Simulation summary

When orthorhombic GeLuSi in Cmcm, #63 is calculated with HSE06, the calculated band gap E_g is 0.00 eV.